Simulation summary

Ti2Sn (Cmcm) by r2SCAN → unit-cell parameter a 3.593 Å, unit-cell parameter b 13.82 Å, cell parameter along the c axis 4.422 Å